Computed values

formula, symmetry, system, method, computed band gap [eV]
scandium gallium nitride ScGaN2, "P3m1, no. 156", "(11-20) slab, thickness t = 8.4 Å", PW91, 1.86